## low-density a-InGaZnO4 model with ρ = 4.75 g·cm⁻³, O atom (bonded to 2 In and 1 Zn; 3.50 Å from the defect) at interstitial H (charge -1; as a hydroxyl; nearest metals In at 2.6 Å, Zn at 2.7 Å, In at 2.7 Å, Ga at 3.0 Å and Ga at 3.1 Å)
LAK on r2SCAN geometries results
remark: such values missed their lab check; a learned potential made the glass; metals trap two of the electrons, and in HSE06 such forms are almost never as stable as charge +1
nuclear quadrupole coupling constant C_Q of ¹⁷O: 4.25 MHz